Simulation summary

formula & space group & functional & average volume per atom [Å3/atom] \\
\hline
Sr₅Ge₃O₈ & I4mm & SevenNet-0 (machine-learned potential) & 15.3 \\
Cu₃AgO₄ & Pmmm & r2SCAN & 11.6 \\